When a Zn-for-Cd substitution in CdInSbSe [R3m] (substitution level 1/7) is calculated with GGA-PBEsol, the ΔE_sub is 0.1 eV.
We ran GGA-PBEsol on a (100) slab of CSb2Sc2Y2 [I4/mmm] (4.4 Å thin film) and found that its E_vac − EF is 3.2 eV.
When a (010) slab of AsCsPb [R3m] (10.9 Å thin film) is calculated with HSE, the calculated smallest valence-to-conduction band gap at the same k-point is 1.052 eV.
When Ca2Mg3Ga [R-3m] is calculated with LDA, the density of states N(E) averaged over approximately EF ± 0.4 eV is 0.603 states/eV per atom.
We ran r²SCAN on CoCuNiS4 [Imma] and found that its a is 6.675 Å, its b lattice parameter is 6.745 Å and its c is 9.459 Å.
When Sr3Tl6AsP5 [Cm] is calculated with GGA-PBEsol, the energy relative to the composition-weighted average of SrTl2As2 and SrTl2P2 in their R-3m forms is 1.574 meV atom⁻¹.
When an Al-for-Ni substitution in B2NbNi [Pnma] (25% Al substitution) is calculated with LDA, the density of states N(E) averaged over approximately EF ± 0.4 eV is 0.311 states/eV per atom.
When C2Cr3Nb2 [C2/m] is calculated with PET-OMat-S (machine-learned potential), the formation enthalpy is -0.2 eV/atom.